r2SCAN+U predicts that MnV2O7 (P21, No. 4) has a highest magnetic moment on any atom of 2.52 μB, a magnetization of 0.00 T and an E(lowest non-FM order) − E(FM) of -4 meV per magnetic atom. r2SCAN+D4 gives titanium(II) chloride (P63/mmc, No. 194) a highest magnetic moment on any atom of 0.66 μB, a magnetization of 0.00 T and an E(lowest non-FM order) − E(FM) of -8 meV per magnetic atom.